Computed values

transition-state theory on rev-vdW-DF2//r2SCAN+rVV10 (no better than guessing on published processes) gives the initial uptake of tricarbonyl(2,3-dimethylbutadiene)ruthenium with no inhibitor on bare Ru(0001) versus hydroxylated hexagonal La2O3(0001), with 10.0 OH per nm² (precursor at 10 Pa) (remark: this method missed its lab check on sticking probabilities; first steps on ideal surfaces, not a film's selectivity; the limits are for a further step that takes 1 s or no time; the slab has a lower form; this approach missed its lab check on selectivity; uptake on Ru(0001) may be too high) a lower bound on the base-10 logarithm of the uptake rate on Ru(0001) relative to La$_{2}$O$_{3}$ at 150 °C of 6.4, a lower bound on the base-10 logarithm of the uptake rate on Ru(0001) relative to La$_{2}$O$_{3}$ at 250 °C of 6.4, a lower bound on the base-10 logarithm of the uptake rate on Ru(0001) relative to La$_{2}$O$_{3}$ at 350 °C of 6.4, an upper bound for the uptake rate on Ru(0001) relative to that on La$_{2}$O$_{3}$, as log10, at 150 °C of 9.2, an upper bound for the uptake rate on Ru(0001) relative to that on La$_{2}$O$_{3}$, as log10, at 250 °C of 11.4 and an upper bound for the uptake rate on Ru(0001) relative to that on La$_{2}$O$_{3}$, as log10, at 350 °C of 12.3.